Simulation summary

AgAuGa2Te4 [I-4]; HSE06; theoretical least direct gap 0.68 eV
NaZr2N3 [P-3m1]; HSE06; theoretical least direct gap 3.47 eV; density 5.33 g/cm³
ordered In0.5Ga0.5Te [Pm]; HSE06+D3; theoretical least direct gap 0.88 eV; density 5.86 g/cm³; energy above competing phases 14 meV/atom
SrHfTaVCo2RuSb4 [R3m]; PBEsol; theoretical least direct gap 0.74 eV